Simulation summary

PBEsol run on Ta₅Co(010) surface in Cmmm, no. 65, 19.9 Å thick finished: surface energy per unit area = 2.73 J/m²
optB88-vdW run on Y₃PdAg₂ in P3̄m1, no. 164 finished: DOS within ~0.4 eV of E_F = 0.745 states/eV per atom
TPSS run on cubic perovskite potassium trifluoronickelate, neutral vacancy on the K sublattice (V_K), 40 atoms/cell (remark: doubtful) finished: total magnetic moment per cell = 0.003 Bohr magnetons, maximum spin magnetic moment on a single atom = 1.666 Bohr magnetons
r2SCAN+D3(BJ)-ATM run on BaIr₂Sn₂(100) surface in P4/nmm, no. 129, 9.1 Å thick finished: DOS within ~0.2 eV of E_F = 0.570 states/eV per atom
HSE06 run on Sc₂InAlN₄(110) surface in P4/mmm, no. 123, 8.9 Å thick finished: mean nearest-neighbour distance = 2.096 Å, film thickness (nucleus to nucleus) = 6.926 Å, smallest interatomic separation = 1.971 Å
SevenNet-0 (machine-learned potential) run on Ta₃WMo₂ in P4/mmm, no. 123 finished: lowest Γ-point phonon frequency excluding acoustic modes (imaginary reported as negative) = 64.38 cm^-1
SG4 run on Y8InSn5 in I-4 finished: DOS within ~0.4 eV of E_F = 0.610 states/eV per atom
MACE-MPA-0 (machine-learned potential) run on UMn₄P₂(001) surface in P4₂/mnm, no. 136, 7.1 Å thick finished: surface energy per unit area = 2.06 J/m²